First-principles data

Compound & System & Theory & Remark & Gallium-69 contact hyperfine constant [MHz] & Dipolar hyperfine coupling T(⁶⁹Ga) (A∥ = A_iso + 2T) [MHz] \\
\hline
hexagonal GaN & H–vacancy complex (Hᵢ–V_Ga), charge -1, spin 1/2, about C1 symmetry, nucleus: Ga with 4 N at 1.92 to 1.95 Å, 1.94 Å from the atom with the most spin & HSE06 & the isotropic part lacks core polarization & -95.7 & 3.39 \\